PW91 run on Pb₄SSe₃ in No. 139 (remark: doubtful: the gap is so narrow that the bands may be inverted) finished: electron band mass = 0.13 m0